First-principles data

Task: estimate the r2SCAN+rVV10 result for the reaction O-[C3H9Si]* + Y(MeCp)3 → O-Y(MeCp)2* + [C3H9Si]MeCp (Y(MeCp)3 = tris(methylcyclopentadienyl)yttrium) at a full inhibitor layer of (dimethylamino)trimethylsilane (bound by SiMe3(NMe2) + H* → SiC3H9* + C2H7N; 2.8 per nm²) on amorphous SiO2 with 4.1 OH per nm² (1.45 nm² cell) (remark: one patch of a glass that a learned potential made; the slab has a lower form).
Answer: Bader partial charge on the reacting O atom in the transition-state structure -1.65 e, Bader partial charge on the reacting Si atom in the transition-state structure 2.87 e, Bader partial charge on the reacting Y atom in the transition-state structure 2.02 e and Bader partial charge on the reacting C atom in the transition-state structure -0.37 e